Calculated properties

r2SCAN run on AgIrTeO₆ (P3̄1c) finished: average phonon frequency of the Ag atoms = 97 cm-1, average phonon frequency of the Ir atoms = 185 cm-1, average phonon frequency of the Te atoms = 217 cm-1, average phonon frequency of the O atoms = 435 cm-1